Computed values

## Hf4CuSi4 (C2/m), (001) surface
RPA, on RPBE's structures results
RPA adsorption energy of CO: -1.23 eV

## AgZnAl(102) surface (Amm2), sites: 2
RPA, on RPBE's structures results
RPA adsorption energy of CO: -0.11 eV

## Ir2B(0001) surface (P6_3/mmc)
RPA, on RPBE's structures results
RPA adsorption energy of CO: -1.75 eV

## Ce2Ni3Ru3B4(0001) surface (P6/mmm), sites: 2
RPA, on RPBE's structures results
RPA adsorption energy of CO: -2.67 eV

## Ti6BAs2(0001) surface (P-62m)
RPA, on RPBE's structures results
RPA adsorption energy of CO: -3.56 eV

## sulvanite copper tantalum telluride(110) surface, sites: 1
RPA, on RPBE's structures results
RPA adsorption energy of CO: -1.05 eV

## ZrNb2C2(011) surface (Immm)
RPA, on RPBE's structures results
RPA adsorption energy of CO: -2.04 eV

## Sc2Rh6P(111) surface (Fm-3m)
RPA, on RPBE's structures results
RPA adsorption energy of CO: -2.05 eV

## Pt2HfSi (Cmcm), (111) surface, sites: 2
RPA, on RPBE's structures results
RPA adsorption energy of CO: -1.06 eV

## LiNi3Ga4 (Im-3m), (110) surface, sites: 2
RPA, on RPBE's structures results
RPA adsorption energy of CO: -0.61 eV

## Zr2PSe2(0001) surface (R-3m)
RPA, on RPBE's structures results
RPA adsorption energy of CO: -0.05 eV

## Ni2TaGa (Fm-3m), (110) surface
RPA, on RPBE's structures results
RPA adsorption energy of CO: -2.10 eV

## beta-ditantalum hydride(001) surface (C222)
RPA, on RPBE's structures results
RPA adsorption energy of CO: -2.87 eV

## Ni5Ge3(001) surface (C2/c), sites: 2
RPA, on RPBE's structures results
RPA adsorption energy of CO: -1.26 eV

## Ti7TaC8(100) surface (Fm-3m)
RPA, on RPBE's structures results
RPA adsorption energy of CO: -0.57 eV

## platinum digermanide (PtGe2) (Pnnm), (101) face, sites: 1
RPA, on RPBE's structures results
RPA adsorption energy of CO: -0.60 eV

## SrPdGe3 (I4mm), (112) surface
RPA, on RPBE's structures results
RPA adsorption energy of CO: -0.54 eV

## CaHfIr (P4/nmm), (001) surface
RPA, on RPBE's structures results
RPA adsorption energy of CO: -1.22 eV

## NbRh(001) surface (Pmma)
RPA, on RPBE's structures results
RPA adsorption energy of CO: -1.00 eV

## NdCo2B2 (I4/mmm), (001) surface
RPA, on RPBE's structures results
RPA adsorption energy of CO: -1.22 eV

## La4NiIr3 (Pmm2), (001) surface
RPA, on RPBE's structures results
RPA adsorption energy of CO: -1.80 eV

## Zr4NiIr(211) surface (I422)
RPA, on RPBE's structures results
RPA adsorption energy of CO: -3.27 eV

## Au5InSi (P4/mmm), (001) surface
RPA, on RPBE's structures results
RPA adsorption energy of CO: 0.19 eV

## V2PtC(0001) surface (P6_3/mmc), sites: 2
RPA, on RPBE's structures results
RPA adsorption energy of CO: -1.89 eV